Calculated properties

Q: What does MACE-MPA-0 (machine-learned potential) give for Ru2Co3Ni9Zn2 in Fmm2?
A: The transverse speed of sound in a polycrystal is 3.193 km/s and the elastic Debye temperature is 467.6 K.

Q: What does HSE06 hybrid DFT give for P at the O position in corundum-type V₂O₃ in R3̄c, no. 167 (1/24 substitution)?
A: The net spin moment of the cell is 31 μB and the largest spin moment on one atom is 1.679 μB.